Simulation summary

KTaF6 (Fm-3m), on the lattice of RbTaF6; r²SCAN (remark: doubtful: two programs disagree under PBEsol); average nearest-neighbor distance at the 6-coordinate K site 2.807 Å